NiRu<sub>2</sub>Mo (P4/mmm, No. 123) was studied in HSE06 hybrid DFT, where its C<sub>13</sub> equals 253.6 GPa, its C<sub>33</sub> equals 449.0 GPa, its C<sub>44</sub> equals 205.1 GPa, its Poisson's ratio (Voigt–Reuss–Hill average) equals 0.275, its aggregate compressional wave velocity V<sub>P</sub> equals 6.841 km/s and its transverse sound velocity v<sub>t</sub> of the polycrystalline aggregate equals 3.810 km/s.
AlInAsSb (P3m1, No. 156) was studied in PET-OMat-S (machine-learned potential), where its κ<sub>l</sub>,avg (300 K) equals 14.59 W/m-K, its κ<sub>L</sub> perpendicular to c at room temperature equals 15.61 W/m-K, its κ<sub>ph</sub> ∥ c at room temperature equals 12.55 W/m-K and its directionally averaged lattice thermal conductivity at room temperature without isotope scattering equals 14.68 W/m-K.
Within BEEF-vdW, YFr<sub>3</sub>F<sub>6</sub> (I4/m, No. 87) (remark: doubtful) is found to have a direction-averaged hole mass m<sub>h</sub> (harmonic mean) of 6.080 m0.
Within LDA (VWN), BeS (P4/nmm) (on the lattice of BeSe) is found to have a theoretical band gap of 3.36 eV. Experimentally, unstrained BeS (F-43m) has a band gap of 5.5 eV.
Within HSE06 hybrid DFT, Lu4N2TeSSe (Cm) is found to have a theoretical band gap of 1.89 eV.
Li2GaBTe4 (I-4) was studied in r2SCAN meta-GGA, where its density equals 4.674 g/cm3, its mean nearest-neighbor separation equals 2.454 angstrom, its lattice parameter along the a axis equals 6.281 angstrom, its c lattice constant equals 10.89 angstrom and its first-shell ⟨d⟩ at the Te site equals 2.289 angstrom.
ScSbNi2O6 (R3) (-0.5% biaxial strain in the (11-20) plane) was studied in SevenNet-l3i5 (machine-learned potential) (remark: not the ground state), where its strain energy E<sub>s</sub> equals 0.460 meV per atom and its mean in-plane stress (negative in compression) equals -1.322 GPa.
AlNbTiN (P-6m2, No. 187) was studied in MS2, where its volume per atom equals 13.5 Å3/atom.
SrAl2O4 (C2) was studied in DFT (PBEsol), where its lowest zone-centre optic mode frequency (negative when imaginary) equals 65.59 cm⁻¹, its average electronic part of the relative permittivity equals 2.960 and its static refractive index n(0) averaged over directions equals 1.720. In experiments on SrAl2O4 (P21), the refractive index is 1.663 (at 589 nm, greatest principal value).
Zr<sub>2</sub>Se (P-3m1, No. 164) (in the Zr<sub>2</sub>S lattice) was studied in DFT (PBEsol) (remark: without LO-TO splitting), where its highest Γ-point phonon frequency equals 286 cm⁻¹.
Within r2SCAN meta-GGA, Ba2Au4ZnGaIn2 (C222) (+2% biaxial strain in the (001) plane) is found to have a volume per atom of 24.9 Å3/atom.
Within DFT (PBEsol), BeK<sub>2</sub>Rb<sub>2</sub>AsP (R3m, No. 160) (uniaxial [11-20] strain of -2%) (remark: doubtful) is found to have an average electronic part of the relative permittivity of 4.611 and a static refractive index n(0) averaged over directions of 2.147.
Within DFT (PBEsol), Mg<sub>4</sub>As<sub>2</sub>O (I4/mmm, No. 139) is found to have an enthalpy of formation of -1.20 eV/atom.
Within r2SCAN meta-GGA, PdLaGe<sub>2</sub>Si (I4mm, No. 107) (biaxial ε<sub>∥</sub> = -1%, (100) plane) (remark: without LO-TO splitting) is found to have a highest Γ-point phonon frequency of 338 cm⁻¹.
ZnLi<sub>2</sub>SiSe<sub>2</sub>S<sub>2</sub> (C2, No. 5) was studied in DFT (PBEsol), where its lowest zone-centre optic mode frequency (negative when imaginary) equals 76.50 cm⁻¹, its average electronic part of the relative permittivity equals 5.257 and its static refractive index n(0) averaged over directions equals 2.293.
Within rVV10, ZrMoS2SeTe (P1) (remark: doubtful: it relaxed to a cell whose proportions differ from the given one's by over 8%) is found to have a D(E) averaged from about 0.4 eV below to about 0.4 eV above E<sub>F</sub> of 0.630 states/eV per atom and a mixing energy relative to Mo<sub>2</sub>S<sub>2</sub>SeTe and Zr<sub>2</sub>S<sub>2</sub>SeTe in the Cm structure of 64.77 meV per atom.
RuLaGeSi<sub>2</sub> (Fmm2, No. 42) was studied in DFT (PBEsol), where its volume per atom equals 18.3 Å3/atom.
Within r2SCAN meta-GGA, In5Ga (C2/m) is found to have an enthalpy of formation of 0.04 eV/atom.
Within TASK, CdBaCO<sub>3</sub>F<sub>2</sub> (P6<sub>3</sub>/m, No. 176) (remark: doubtful) is found to have a direction-averaged hole mass m<sub>h</sub> (harmonic mean) of 2.414 m0.
GaRhTi (P6<sub>3</sub>/mmc, No. 194) was studied in PET-OMAD-S (machine-learned potential), where its enthalpy of formation equals -0.73 eV/atom.
Within HSE06 hybrid DFT, NbWGeC3 (P3m1) is found to have a lowest zone-centre optic mode frequency (negative when imaginary) of 89.67 cm⁻¹.
Within HSE06 hybrid DFT, Sc<sub>2</sub>TeSe<sub>3</sub> (P1, No. 1) is found to have a theoretical band gap of 0.74 eV.
Within DFT (PBEsol), AlGaHg<sub>2</sub> (C2/m, No. 12) is found to have a Debye temperature from elastic wave velocities of 154.9 K.
Within HSE12s, AgAuSc (I4mm, No. 107) (uniaxial [110] strain of -1%) is found to have a volume per atom of 18.5 Å3/atom.
Within DFT (PBEsol), Cs2RbTlCl4 (I4/mmm) (+1% uniaxial strain along [001]) is found to have a lowest zone-centre optic mode frequency (negative when imaginary) of -50.99 cm⁻¹.
CaKP (P-62m, No. 189) was studied in HSE06 hybrid DFT, where its theoretical lowest direct band-gap energy E<sub>dir</sub> equals 1.205 eV and its direction-averaged hole mass m<sub>h</sub> (harmonic mean) equals 0.909 m0.
IrLaCa (I4mm, No. 107) was studied in r2SCAN meta-GGA, where its volume per atom equals 29.0 Å3/atom.
Within HSE06 hybrid DFT, AlZnAgSc (F-43m, No. 216) (+3% (001) biaxial strain, out-of-plane dimension fixed) (remark: doubtful: the average over energy may be far from the value at the Fermi level itself, and can even change the other way) is found to have a D(E) averaged from about 0.2 eV below to about 0.2 eV above E<sub>F</sub> of 0.288 states/eV per atom.
HfK<sub>2</sub>Cl<sub>2</sub>I<sub>4</sub> (C2/m, No. 12) (uniaxial [001] strain of +2.4%) was studied in SevenNet-0 (machine-learned potential), where its strain energy E<sub>s</sub> equals 0.765 meV per atom and its longitudinal stress in uniaxial tension (+) or compression (−) equals 0.244 GPa.
Within HSE06 hybrid DFT, Ru<sub>3</sub>Nb<sub>2</sub>La (P4/mmm, No. 123) (+2.4% (100) biaxial strain, out-of-plane dimension fixed) is found to have a lowest zone-centre optic mode frequency (negative when imaginary) of 57.65 cm⁻¹.
Within HISS+SOC, W4Si3Ge5 (Imm2) (at 10 GPa) is found to have a theoretical band gap of 0.00 eV.
SnLi<sub>2</sub>K<sub>2</sub>Se<sub>4</sub> (C2/m, No. 12) was studied in PET-OMat-S (machine-learned potential), where its enthalpy of formation equals -0.97 eV/atom.